DFT results

MACE-MPA-0 (machine-learned potential) predicts that TaMo2 (P-3m1) has a C44 of 132.7 GPa, a Poisson's ratio (Hill) of 0.349, a longitudinal acoustic velocity (polycrystalline average) of 5.843 km s⁻¹, a vt (polycrystal) of 2.815 km s⁻¹ and a θD^el of 370.5 K.

MACE-MPA-0 (machine-learned potential) predicts that Lu2GaAlO6 (lutetium gallium aluminum oxide) (No. 146) has a C44 of 74.69 GPa.

PET-OMat-S (machine-learned potential) gives intermetallic Mn3Fe3Ni4 (No. 123) a C44 of 128.1 GPa.

PBE predicts that Hf2Si3C5 (No. 160) has a C44 of -3.48 GPa.